crystal; symmetry; case; method; remark; energy of substitution [eV]
alpha-FeSi2; -; point defect Pt_Si, 1 in 16; PET-MAD-S 1.6 (machine-learned potential); -; -0.21
Nb2WReSe8; Pmm2; Te substituting for Se (site 3 of 4), 1 in 16; HSE06+D3(BJ); doubtful: it includes the strain energy of another functional's geometry; 0.48
Mo2SSe2Te; -; As substituting for Se (site 2 of 2) in a sheet, 1 in 12; PET-OMat-S (machine-learned potential); -; 1.05
half-Heusler TaIrGe; -; point defect Ru_Ir, 1 in 8; optB88-vdW; doubtful: it includes the strain energy of another functional's geometry; 1.26